According to r²SCAN, a Zn atom (neighbours O at 1.94, 1.97, 2.01 and 2.07 Å; nearest metal Ga at 2.94 Å; 2.45 Å from the defect) at interstitial H (charge 0; as H on metal; nearest metals Zn at 1.7 Å, Zn at 2.4 Å, Ga at 2.6 Å, Zn at 2.9 Å and Ga at 3.0 Å) in amorphous Ga-Zn oxide (Ga:Zn = 1:1) (remark: a learned potential made the glass; this form is never the stable one in HSE06) has a local s spin magnetization inside the PAW sphere of -0.002 electrons, a p-electron spin moment of the atom within its PAW sphere of -0.001 electrons and an atomic d spin population ρd within the PAW radius of 0.009 electrons.

At the LAK on r²SCAN geometries level, a Ga atom (neighbours O at 1.82, 1.84, 1.86 and 1.90 Å; nearest metal Zn at 2.82 Å; 3.23 Å from the defect) at an O vacancy (charge +1; the missing O was bonded to 2 Ga and 1 Zn; nearest metals Zn at 1.6 Å, Ga at 1.7 Å, Ga at 2.7 Å, Ga at 3.2 Å and Ga at 3.5 Å) in amorphous oxide of Ga and Zn in the atomic ratio 2:1 (remark: a learned potential made the glass; this form is never the stable one in HSE06) shows a local s spin magnetization inside the PAW sphere of -0.002 electrons, a p-electron spin moment of the atom within its PAW sphere of -0.002 electrons and an atomic d spin population ρd within the PAW radius of 0.000 electrons.